| Compound | Symmetry | System | Theory | Result |
|---|---|---|---|---|
| Mg2YSnN | P4/mmm, tetragonal | point defect V_Sn^0, 30-site supercell | HSE06 hybrid DFT | density of states within about 0.4 eV of the Fermi level 0.152 states/eV per atom |
| YFeC | P42/mmc, tetragonal | point defect La_Y, site fraction 1/8 | HSE06 hybrid DFT | density of states within about 0.4 eV of the Fermi level 0.290 states/eV per atom; spin polarisation near the Fermi level 8.85 %; net spin moment of the cell 21.72 μB; largest spin moment on one atom 2.700 μB |
| MoPAs | C2/m, monoclinic | point defect Se_P, site fraction 1/12 | PET-OMat-S (machine-learned potential) | substitution energy 0.67 eV |
| La3Ir7Pt2 | C2/m, monoclinic | point defect Ce_La (16-fold site), site fraction 1/9 | PET-OMat-S (machine-learned potential) | substitution energy -0.36 eV |